We ran optB88-vdW on SnSeTe (P-3m1) (using the PtSeTe cell parameters) (remark: without LO-TO splitting) and found that its highest Γ-point phonon frequency is 202 cm-1.
When Nb2InB2 (Cmmm) is calculated with PET-MAD-S 1.6 (machine-learned potential) (remark: without LO-TO splitting), the highest Γ-point phonon frequency is 911 cm-1.
We ran DFT-PBEsol on MgYAuGa (F-43m) (under uniaxial strain of -1% in the [110] direction) (remark: without LO-TO splitting) and found that its highest Γ-point phonon frequency is 223 cm-1.
When RhCu2 (C2/m) is calculated with DFT-r2SCAN (remark: without LO-TO splitting), the highest Γ-point phonon frequency is 256 cm-1.
When Tl2HSCl (P4mm) is calculated with DFT-HSE06 (remark: without LO-TO splitting), the highest Γ-point phonon frequency is 2683 cm-1.
When Li2RhSb (F-43m) is calculated with WC (remark: without LO-TO splitting), the highest Γ-point phonon frequency is 396 cm-1.
We ran DFT-PBEsol on GaAl3P2Sb2 (Cm) (remark: without LO-TO splitting) and found that its highest Γ-point phonon frequency is 423 cm-1.
We ran MEAM (force field) on CrMn2Ni (P4/mmm) (uniaxial ε_[100] = +1.5%, ε_⊥ = 0) (remark: without LO-TO splitting) and found that its highest Γ-point phonon frequency is 285 cm-1.